| Crystal | Symmetry | System | Method | Remark | Result |
|---|---|---|---|---|---|
| pristine monoclinic HfO2(-111) | - | O atom (bonded to C, and to Hf of the surface; O-C 1.27 Å, O-surface Hf 2.20 Å) of intact adsorbed dicobalt hexacarbonyl tert-butylacetylene, coverage 0.76 × 10¹⁴ cm⁻² | r2SCAN ΔSCF on r2SCAN+rVV10 geometries | its lab check passed, but had no case like this; at best metastable, as a reacted form is lower | O 1s core-level binding energy (CLBE, from the surface's pre-adsorption vacuum level, aligned to one measured peak) 536.47 eV; E_B(O 1s) − E_B(substrate O 1s) 0.99 eV; initial-state O 1s chemical shift referenced to the substrate signal 0.44 eV; final-state relaxation term in BE(O 1s) − BE(substrate O 1s) 0.55 eV |
| HfZrO4 | Pc | Cr on Hf's site, polar orthorhombic phase, Hf and Zr in alternate (001) planes, charge 0, spin 1, about C1 symmetry, nucleus: Hf with 7 O at 2.03 to 2.40 Å, 3.48 Å from the atom with the most spin | DFT-HSE06 | - | spin density integrated over the atom's Voronoi cell 0.001 electrons; atomic d spin population ρ_d (PAW sphere) 0.001 electrons |
| amorphous In-Ga oxide (In:Ga = 1:2) | - | O atom (bonded to 1 In and 2 Ga; 1.68 Å from the defect) at interstitial H (charge +1; as a hydroxyl; nearest metals Ga at 2.5 Å, Ga at 2.6 Å, Ga at 2.8 Å, Ga at 2.9 Å and In at 3.1 Å) | DFT-r2SCAN | such values missed their lab check; a learned potential made the glass; includes a lasting rearrangement of the glass | ¹⁷O quadrupolar coupling constant C_Q -3.92 MHz; EFG tensor asymmetry 0.58 |
| amorphous In-Ga-Zn oxide (In:Ga:Zn = 1:3:6) | - | Zn atom (bonded to 4 O; 2.21 Å from the defect) at an O vacancy (charge +2; the missing O was bonded to 1 In and 3 Zn; nearest metals Zn at 2.2 Å, Zn at 2.2 Å, Zn at 2.3 Å, In at 2.4 Å and Zn at 3.0 Å) | DFT-r2SCAN | such values missed their lab check; a learned potential made the glass; includes a lasting rearrangement of the glass | C_Q (e²qQ/h) of ⁶⁷Zn 26.2 MHz; EFG tensor asymmetry 0.85 |